Formula & Symmetry & Functional & Remark & Result \\
\hline
Ni$_{3}$N(10$\bar{1}$1) (P6$_{3}$22) deposited on As$_{2}$Se$_{3}$(010) (P2$_{1}$/c) & - & r²SCAN+rVV10 & - & minimum atom–atom distance between film and substrate 2.24 angstrom; interface dipole barrier -0.269 eV \\
PbI$_{2}$ monolayer supported on HfTe$_{2}$ & - & r²SCAN+rVV10 & - & unrelaxed interfacial cleavage energy 0.180 J m-2; monolayer–substrate separation 3.71 angstrom; contact work function 4.88 eV; vacuum level with the sheet relative to that without it -0.0723 eV \\
TaN(10$\bar{1}$0) (P$\bar{6}$2m) deposited on InGaZnO$_{4}$(11$\bar{2}$0) (R3m) & - & r²SCAN+rVV10 with HSE06 band edges & this method failed a lab check: a barrier's change between two metals on one substrate & barrier height Φ$_{Bn}$ -0.115 eV; barrier height Φ$_{Bp}$ 3.10 eV \\
Hf(0001) (P6$_{3}$/mmc) deposited on SiGe(110) (F$\bar{4}$3m) & - & r²SCAN+rVV10 with HSE06 band edges & this method failed a lab check: a barrier's change between two metals on one substrate & barrier height Φ$_{Bn}$ 0.613 eV; barrier height Φ$_{Bp}$ 0.395 eV \\
Ta$_{2}$C(0001) (P$\bar{3}$m1) deposited on TaB$_{2}$(0001) (P6/mmm) & - & r²SCAN+rVV10 & - & interfacial work of separation 6.78 J m-2; minimum atom–atom distance between film and substrate 3.00 angstrom; V$_{CPD}$ 0.150 eV \\
BeTe(110) (F$\bar{4}$3m) deposited on Ba$_{2}$PbO$_{4}$(001) (I4/mmm) & - & r²SCAN+rVV10 & - & interfacial work of separation 0.620 J m-2; minimum atom–atom distance between film and substrate 1.45 angstrom; interface dipole barrier 2.04 eV \\
Fm-3m ErAs(100) on Im-3m W(100), fit 2 & - & r²SCAN+rVV10 & - & interfacial work of separation 2.69 J m-2; minimum atom–atom distance between film and substrate 2.56 angstrom; V$_{CPD}$ -0.391 eV \\
CaIn$_{2}$P$_{2}$(10$\bar{1}$0) (P6$_{3}$/mmc) deposited on Ba$_{3}$P$_{4}$(010) (Fdd2) & - & r²SCAN+rVV10 & - & interfacial work of separation 0.518 J m-2; minimum atom–atom distance between film and substrate 2.60 angstrom; interface dipole barrier 0.741 eV \\
I4/mmm Sr2TiO4(001) on Cmc21 ZrGeTe4(010) & - & r²SCAN+rVV10 & - & interfacial work of separation 0.302 J m-2; minimum atom–atom distance between film and substrate 2.84 angstrom; interface dipole barrier -1.18 eV \\
Pd$_{2}$B(110) (Pnnm) deposited on SiO$_{2}$(100) (I$\bar{4}$2d) & - & r²SCAN+rVV10 with HSE06 band edges & this method failed a lab check: a barrier's change between two metals on one substrate & barrier height Φ$_{Bn}$ 3.37 eV; barrier height Φ$_{Bp}$ 4.46 eV \\
LaCd(110) (Pm$\bar{3}$m) deposited on Cr$_{3}$Si(110) (Pm$\bar{3}$n) & - & r²SCAN+rVV10 & - & interfacial work of separation 3.13 J m-2; minimum atom–atom distance between film and substrate 2.42 angstrom; V$_{CPD}$ -0.840 eV \\
TmTl(100) (Pm$\bar{3}$m) deposited on InS(100) (Pnnm), lattice match 2 & - & r²SCAN+rVV10 & this method failed a lab check: work of separation & interfacial work of separation 2.89 J m-2 \\
TlInTe$_{2}$(110) (I4/mcm)/Tl$_{2}$O(0001) (R$\bar{3}$m) junction & - & r²SCAN+rVV10 with HSE06 band edges & - & VBO (TlInTe$_{2}$ − Tl$_{2}$O) 0.619 eV; CBO (TlInTe$_{2}$ − Tl$_{2}$O) 0.568 eV \\
I-42d CuPN2(101) on I4/mmm Ca4As2O(001) & - & r²SCAN+rVV10 & - & interfacial work of separation 1.93 J m-2; minimum atom–atom distance between film and substrate 2.24 angstrom; interface dipole barrier 1.28 eV \\
Ba$_{2}$SrO$_{3}$ & P$\bar{3}$m1, trigonal & r2SCAN & - & atomic volume 20 A^3/atom \\
scandium pyrosilicate & P2$_{1}$/c, monoclinic & DD-RSH-CAM & - & calculated energy band gap 8.9 eV \\